Simulation summary

* rhombohedral ordered Zn$_{0.5}$Cd$_{0.5}$TiO$_3$ in R3: DFT-PBE (remark: doubtful: it includes the strain energy of another functional's geometry) ΔE$_{mix}$ vs. R-3 ZnTiO$_3$ and R-3 CdTiO$_3$ 9.335 meV/atom